When LiCu3Zn2 [P-3m1] is calculated with DFT-r2SCAN, the ΔEf is -0.10 eV/atom.

We ran r2SCAN+rVV10 on Ba3SbF4 [P4/mmm] and found that its ΔEf is -3.45 eV/atom.

We ran r2SCAN+rVV10 on Li10AuN3 [P-6m2] and found that its ΔEf is -0.45 eV/atom.

When SnBrF [Aem2] is calculated with r2SCAN+rVV10, the ΔEf is -1.64 eV/atom.

We ran r2SCAN+rVV10 on Ga4As3P [P-43m] and found that its ΔEf is -0.45 eV/atom.

When Na4P2S6 [C2/m] is calculated with DFT-r2SCAN, the ΔEf is -1.01 eV/atom.

We ran DFT-PBEsol on CsLi2BN2 [I4/mmm] and found that its ΔEf is -0.67 eV/atom.

When Cs2CrCl6 [I4/mmm] is calculated with r2SCAN+rVV10, the ΔEf is -1.83 eV/atom.